{"formula": "AgAl₃", "sg": "P4/mmm", "case": "(001)-plane biaxial strain: -1%", "xc": "GGA-PBE", "lowest zone-center optical phonon frequency (negative if imaginary) [cm⁻¹]": 69.59}
{"formula": "ordered EuCd₀.₅Zn₀.₅", "sg": "P4/mmm", "case": "under 3 GPa pressure", "xc": "LDA (VWN)", "net spin moment [μB/atom]": 3.49}